r²SCAN+rVV10 predicts that a surface Si atom (bonded to 2 Si, and to F and N of the adsorbate; 0.4 Å below the adsorbate-free surface's top heavy atom) beside reacted NF3 (split into N (on Si) and 3 × F (on Si)) on p(2×2) asymmetric-dimer reconstruction of clean Si(100) (coverage 0.85 × 10¹⁴ cm⁻²) (remark: other products may be lower) has a smallest bonded Si–Si distance of 2.33 Å, a Si-Si bond length (max) of 2.43 Å, a Si–F bond length to the adsorbate of 1.60 Å and a Si–N bond length to the adsorbate of 1.80 Å.